| Crystal | Space group | System | Method | Remark | Spin polarisation near the Fermi level [%] |
|---|---|---|---|---|---|
| CoCu | P-6m2 | (11-20) surface, 7.4-Å-thick slab | PBEsol | doubtful | -70.00 |